Computed values

r²SCAN predicts that Pd₅Al₆(011̄2) surface in No. 164 has a specific surface energy of 1.39 J m⁻².

r²SCAN+rVV10 gives Cs₂AgNdBr₆(1 0 0) surface in No. 225 a specific surface energy of 0.27 J m⁻².

r²SCAN gives the (10-17) surface of Ti5VFe4 in R-3m a specific surface energy of 2.57 J m⁻².

r²SCAN+rVV10 gives Ca₃ZnTe₄(1 1 0) surface in No. 215 a specific surface energy of 0.42 J m⁻².

r²SCAN+rVV10 gives the (110) surface of AlTaO4 in Pbcn a specific surface energy of 1.66 J m⁻².

r²SCAN+rVV10 gives Y₄ZnTe₃(0 1 0) surface in No. 63 a specific surface energy of 0.38 J m⁻².

r²SCAN+rVV10 gives BaAg₆Ge₂(1 0 2) surface in No. 123 a specific surface energy of 1.00 J m⁻².

r²SCAN+rVV10 gives La₃SbO(3 1 0) surface in No. 221 a specific surface energy of 0.94 J m⁻².

r²SCAN predicts that Mg₁₃Ir₃(101̄0) surface in No. 167 has a specific surface energy of 1.06 J m⁻².

r²SCAN+rVV10 gives PbAl₂S₄(0 1 1) surface in No. 66 a specific surface energy of 0.33 J m⁻².

r²SCAN predicts that the (101) surface of Ba4LaO5 in I4/m has a specific surface energy of 0.52 J m⁻².

r²SCAN gives Cu₂HgGeSe₃S(1 1 0) surface in No. 8 a specific surface energy of 0.38 J m⁻².